First-principles data

Al(CH₃)₂Cl₂* + RuCl(CO)₃* -> Ru(CH₃)Cl(CO)₃* + Al(CH₃)Cl₂* on Al-terminated RuAl (100) | optB88-vdW//rev-vdW-DF2 (remark: this method puts whole depositions too far uphill) | ΔE_rxn (species adsorbed separately): 0.56 eV
polar orthorhombic (Pca21) ZrO2 with Gd on 6.25% of the cation sites and compensating vacancies on 1.56% of the O sites, stress-free, one quasi-random Zr30Gd2O63 cell, uniform polarization reversal with the polar and spacer layers swapping roles | HSE06 on r2SCAN+rVV10 geometries (remark: not checked against measurements) | ΔE_sw (switching barrier): 20.4 meV per formula unit
H_O substitutional defect in the TiN(001)/m-ZrO₂(010)/TiN(001) heterostructure with 5.5 O/nm² in excess, 2.0 Å from the electrode's outer plane at interface 1, at a site bonded to 1 Ti + 2 Zr, 9.2×10¹³ per cm² | LAK (remark: one site in one model; the defect moves or rebonds away from this site; includes another atom's leaving its site) | number of electrons the electrode gains from the defect, from Bader analysis: 1.54 | QTAIM atomic charge of H: 0.63 e
(NH₂ + H)/AlN(101̄0) at full coverage (one NH₂ atop each surface Al, one H atop each surface N), band of the N-C stretch of CH2 bonded to C and N (mixed with the N-C stretch of CH3 bonded to N; skeletal bend at Hf bonded to five N; one mode per cell) at the reacting site after the step N-H* + Hf(NEtMe)4 → N-Hf(NEtMe)3* + HNEtMe, 0.9 nm² cell | DFT (PBEsol) (remark: not checked against measurements; the product may have lower forms; rough, from few k-points) | I_IR per cell (in-plane, x + y): 52 km/mol
initially bare Ni(100), after adsorbing 8.3 S per nm², reaction H2S(g) → S(surface) + H2(g), 0.96 nm² cell | RPBE//r2SCAN+rVV10 (remark: r2SCAN+rVV10 missed its lab check; its electronic state is in doubt) | ΔE_r averaged over coverage from 0 to this value: -1.73 eV
alpha-quartz SiO2 (space group P3221), Au on Si's site, charge +1, spin 1, about C1 symmetry | PBEsol on HSE06 geometries | total gold spin population: 0.39 electrons | total oxygen spin population: 1.61 electrons | total silicon spin population: -0.01 electrons
gaseous RuI(CO), name: carbonyliodoruthenium | r2SCAN-D4//ωB97X-D3(BJ) (remark: not checked against measurements; probably a little low, as the bonds to iodine come out too short) | VDE of the anion: 2.85 eV
non-crystalline In–Ga–Zn oxide with [In]:[Ga]:[Zn] = 5:1:3, Zn atom (bonded to 5 O; to 4 O without the defect; 2.12 Å from the defect) at an O vacancy (charge +2; the missing O was bonded to 3 In and 1 Zn; nearest metals Zn at 2.1 Å, In at 2.5 Å, In at 2.8 Å, In at 2.9 Å and Zn at 3.2 Å) | r2SCAN meta-GGA (remark: such values missed their lab check; a learned potential made the glass; includes a lasting rearrangement of the glass; the sign means little, as η is near 1) | ⁶⁷Zn NMR quadrupolar coupling parameter C_Q: -14.8 MHz | quadrupolar asymmetry: 0.91